Calculated properties

W3MoS8 (Pmm2), -1.5% biaxial strain in the (010) plane by PBE+D3(BJ) → directionally averaged hole effective mass (harmonic mean) 0.725 m0, energy difference ΔE with respect to the unstrained lattice 7.772 meV/atom, avg. in-plane stress (+ = tension) -4.728 GPa
gallium vanadate (Cmmm, No. 65) by GGA-PBE → directionally averaged hole effective mass (harmonic mean) 1.894 m0
HfPN3 (Amm2, No. 38) by GGA-PBEsol (remark: doubtful) → directionally averaged hole effective mass (harmonic mean) 0.874 m0
ordered RbCl0.6Br0.4 (Immm, No. 71) by GGA-PBE (remark: doubtful) → directionally averaged hole effective mass (harmonic mean) 1.981 m0
Si5GeN8 (Pm), -1.6% biaxial strain in the (100) plane by GGA-PBEsol → directionally averaged hole effective mass (harmonic mean) 1.121 m0, energy difference ΔE with respect to the unstrained lattice 8.043 meV/atom, avg. in-plane stress (+ = tension) -7.501 GPa
ordered W0.25Mo0.75Se0.5Te1.5 (P3m1, No. 156), under biaxial strain of -2.4% in the (0001) plane by r2SCAN+rVV10 → directionally averaged hole effective mass (harmonic mean) 0.776 m0, energy difference ΔE with respect to the unstrained lattice 15.66 meV/atom, avg. in-plane stress (+ = tension) -4.466 GPa
HfSnTe4 (I-4) by GGA-PBE → directionally averaged hole effective mass (harmonic mean) 0.497 m0
CsPbCl2Br (P4/mmm), -3% uniaxial strain along [100] by revPBE → directionally averaged hole effective mass (harmonic mean) 0.170 m0
ordered Ga0.5Al1.5O3 (R3, No. 146) by GGA-PBEsol → directionally averaged hole effective mass (harmonic mean) 1.756 m0
ordered In0.5Al0.5N (Pna21, No. 33), +2% uniaxial deformation along [010], cell otherwise fixed by r²SCAN → directionally averaged hole effective mass (harmonic mean) 0.560 m0, energy difference ΔE with respect to the unstrained lattice 4.355 meV/atom, σ (uniaxial, tension positive) 5.739 GPa
ordered GaSe0.5S0.5 (P63mc, No. 186), under biaxial strain of +1.5% in the (0001) plane by PBE+D3(BJ) → directionally averaged hole effective mass (harmonic mean) 0.287 m0, energy difference ΔE with respect to the unstrained lattice 3.415 meV/atom, avg. in-plane stress (+ = tension) 1.695 GPa
ordered Mg0.25Zn0.75O (Cm, No. 8) by GGA-PBE → directionally averaged hole effective mass (harmonic mean) 0.662 m0
ScZnInO4 (R3m, No. 160), [0001], [1-100] shear strain component = +3% by GGA-PBE → directionally averaged hole effective mass (harmonic mean) 1.302 m0, energy difference ΔE with respect to the unstrained lattice 1.864 meV/atom, shear stress 1.509 GPa
Sc3AlN4 (C2/m) by r²SCAN → directionally averaged hole effective mass (harmonic mean) 0.411 m0
Zn6SSe5 (Cm, No. 8) by rSCAN → directionally averaged hole effective mass (harmonic mean) 0.297 m0
LaPb2TaO6 (C2/m, No. 12), ε_biax = +2.4% in the (001) plane, all other strains zero by GGA-PBEsol → directionally averaged hole effective mass (harmonic mean) 0.863 m0, energy difference ΔE with respect to the unstrained lattice 13.09 meV/atom, avg. in-plane stress (+ = tension) 5.795 GPa
ordered Ga0.5Al0.5As0.5Sb0.5 (I212121, No. 24) by LDA → directionally averaged hole effective mass (harmonic mean) 0.131 m0, Hill-averaged shear modulus GH 38.07 GPa, aggregate Young's modulus Y (VRH) 95.36 GPa, VRH Poisson's ratio 0.252, estimated Vickers hardness (empirical correlation) 5.749 GPa
ordered W0.5Mo0.5S1.5Te0.5 (P3m1, No. 156), under biaxial strain of +1.5% in the (0001) plane by PBE+D3(BJ) (remark: doubtful: the gap is so narrow that the bands may be inverted) → directionally averaged hole effective mass (harmonic mean) 0.760 m0
In2GaAlAs4 (Pmm2), -1.6% biaxial strain in the (100) plane by GGA-PBE → directionally averaged hole effective mass (harmonic mean) 0.090 m0
In2GaP3 (Imm2, No. 44) by LDA → directionally averaged hole effective mass (harmonic mean) 0.150 m0
ordered Zr0.5Ti0.5O2 (I41/amd, No. 141), under biaxial strain of +1.5% in the (100) plane by GGA-PBE → directionally averaged hole effective mass (harmonic mean) 2.946 m0, energy difference ΔE with respect to the unstrained lattice 5.481 meV/atom, avg. in-plane stress (+ = tension) 4.509 GPa
ordered LiTa0.5Nb0.5O3 (C2, No. 5), under biaxial strain of -0.5% in the (100) plane by GGA-PBEsol (remark: doubtful) → directionally averaged hole effective mass (harmonic mean) 1.419 m0
m-hafnium oxide, under biaxial strain of -1.5% in the (100) plane by GGA-PBE (remark: doubtful) → directionally averaged hole effective mass (harmonic mean) 2.418 m0
IGZO (R3m, No. 160), under biaxial strain of -1% in the (0001) plane by GGA-PBEsol (remark: doubtful) → directionally averaged hole effective mass (harmonic mean) 1.014 m0